First-principles data

Task: estimate the DFT-HSE06 result for monoclinic ScInNb2S8 (scandium indium niobium sulfide) (space group P2) (remark: doubtful: the cell and its end members may not have kept one structure).
Answer: energy of mixing from ScNbS4 and InNbS4 in the P2/c structure 4.161 meV/atom